DFT results

Q: What does HSE06 on r2SCAN geometries give for a Zn atom (neighbours O at 1.87, 1.88 and 1.92 Å; nearest metal In at 3.02 Å; 2.2 Å from the defect) at an O vacancy (charge +2; the missing O was bonded to 1 In, 1 Ga and 1 Zn; nearest metals In at 2.2 Å, Zn at 2.2 Å, Ga at 2.8 Å, Zn at 3.1 Å and In at 3.5 Å) in low-density amorphous InGaZnO4 (5.24 g/cm³) (remark: such values missed their lab check; a learned potential made the glass; includes a lasting rearrangement of the glass)?
A: The C_Q(⁶⁷Zn) is 48.4 MHz and the EFG tensor asymmetry is 0.52.